fluorite CdF₂ (Fm3̄m, No. 225)
functional: PET-MAD-S 1.6 (machine-learned potential)
lowest zone-center optical phonon frequency (negative if imaginary): 228.3 cm⁻¹

In3Ga2AlP6 (Cm)
functional: PET-OMAD-S (machine-learned potential)
lowest zone-center optical phonon frequency (negative if imaginary): 48.51 cm⁻¹

trigonal cobalt zirconium silicide Co₂ZrSi₆ (P3̄m1, No. 164)
functional: PET-OMat-S (machine-learned potential)
lowest zone-center optical phonon frequency (negative if imaginary): 112.6 cm⁻¹

indium phosphide InP, under uniaxial strain of -1.5% in the [110] direction, other dimensions fixed
functional: DFT-PBEsol
lowest zone-center optical phonon frequency (negative if imaginary): 299.8 cm⁻¹

hexagonal ordered Ta₀.₅Nb₀.₅C (P6̄m2, No. 187), under biaxial strain of -2.4% in the (0001) plane, other dimensions fixed
functional: PET-OMat-S (machine-learned potential)
lowest zone-center optical phonon frequency (negative if imaginary): 138.3 cm⁻¹

Li4PbSiP4 (Amm2)
functional: SevenNet-l3i5 (machine-learned potential)
remark: doubtful: it relaxed to a cell whose proportions differ from the given one's by over 8%
lowest zone-center optical phonon frequency (negative if imaginary): -69.33 cm⁻¹

zinc oxide ZnO, under uniaxial strain of +2.4% in the [0001] direction, other dimensions fixed
functional: DFT-PBE
lowest zone-center optical phonon frequency (negative if imaginary): 92.25 cm⁻¹

rhombohedral NiCuAl₅ intermetallic (R3m, No. 160)
functional: EAM (force field)
lowest zone-center optical phonon frequency (negative if imaginary): 50.27 cm⁻¹